Calculated properties

Formula  Space group  System  Functional  N(E) within ~0.2 eV of EF [states/eV per atom]
TaVSe5  I4mm  pressurized to 1.5 GPa  r²SCAN  0.599